Simulation summary

* gas-phase proton-transfer reaction Sn(CH$_3$)(OH)$_3$ + H$_2$O → Sn(OH)$_4$ + CH$_4$: ωB97M-V//ωB97X-D3(BJ) (remark: this method missed its lab check on activation energies) activation enthalpy at 298 K (from separated reactants, singlet path) 126.8 kJ/mol
* vapor-phase ligand metathesis of HfI$_4$ with GeH$_4$ giving HfHI$_3$ and GeH$_3$I: PW6B95-D3(BJ)//ωB97X-D3(BJ) (remark: not checked against measurements; the saddle lies below the separated products) activation enthalpy at 298 K (from separated reactants, singlet path) 106.7 kJ/mol
* vapor-phase ligand metathesis of WH$_3$(O)Cl with SiH$_4$ giving WH$_4$(O) and SiH$_3$Cl: ωB97M-V//ωB97X-D3(BJ) (remark: not checked against measurements; the saddle lies below the separated products) activation enthalpy at 298 K (from separated reactants, singlet path) 69.9 kJ/mol
* gas-phase proton-transfer reaction Si(CH$_3$)$_4$ + CH$_3$OH → Si(CH$_3$)$_3$(OCH$_3$) + CH$_4$: r2SCAN-D4//ωB97X-D3(BJ) (remark: the same calculation in ωB97M-V missed its lab check on activation energies) activation enthalpy at 298 K (from separated reactants, singlet path) 175.4 kJ/mol
* gas-phase proton-transfer reaction SiF$_3$OCH$_3$ + CH$_3$OH → SiF$_2$(OCH$_3$)$_2$ + HF: ωB97M-V//ωB97X-D3(BJ) (remark: this method missed its lab check on activation energies) activation enthalpy at 298 K (from separated reactants, singlet path) 73.9 kJ/mol
* vapor-phase ligand metathesis of InF$_3$ with SiH$_2$Cl$_2$ giving InHF$_2$ and SiHCl$_2$F: PBE0-D3(BJ)//ωB97X-D3(BJ) (remark: not checked against measurements) activation enthalpy at 298 K (from separated reactants, singlet path) -13.0 kJ/mol
* gas-phase reaction between In(CH$_3$)$_3$ and CF$_3$ yielding In(CH$_2$)(CH$_3$)$_2$ and CHF$_3$ by abstraction: r2SCAN-D4//ωB97X-D3(BJ) (remark: the same calculation in ωB97M-V missed its lab check on activation energies) activation enthalpy at 298 K (from separated reactants, doublet path) 14.6 kJ/mol
* the gas-phase ligand exchange SiBr4 + In(CH3)3 → SiBr3CH3 + In(CH3)2Br: ωB97M-V//ωB97X-D3(BJ) (remark: not checked against measurements) activation enthalpy at 298 K (from separated reactants, singlet path) 90.7 kJ/mol
* gas-phase proton-transfer reaction Ta(OH)Br$_4$ + H$_2$O → Ta(OH)$_2$Br$_3$ + HBr: CCSD(T)//ωB97X-D3(BJ) (remark: the same calculation in ωB97M-V missed its lab check on activation energies; its basis overbinds saddles with such heavy atoms, so the barrier is probably too low) activation enthalpy at 298 K (from separated reactants, singlet path) 0.3 kJ/mol
* gas-phase proton-transfer reaction TaH$_2$Cl$_3$ + H$_2$ → TaH$_3$Cl$_2$ + HCl: PW6B95-D3(BJ)//ωB97X-D3(BJ) (remark: the same calculation in ωB97M-V missed its lab check on activation energies; the saddle lies below the separated products) activation enthalpy at 298 K (from separated reactants, singlet path) 133.6 kJ/mol
* the gas-phase oxidative addition MoBr4 + CH3OH → MoH(CH3O)Br4: CCSD(T)//ωB97X-D3(BJ) (remark: the same calculation in ωB97M-V missed its lab check on activation energies; spin-contaminated; its basis overbinds saddles with such heavy atoms, so the barrier is probably too low) activation enthalpy at 298 K (from separated reactants, singlet path) 170.9 kJ/mol
* vapor-phase ligand metathesis of SiHBr$_3$ with AlH$_3$ giving SiH$_2$Br$_2$ and AlH$_2$Br: r2SCAN-D4//ωB97X-D3(BJ) (remark: not checked against measurements) activation enthalpy at 298 K (from separated reactants, singlet path) -7.1 kJ/mol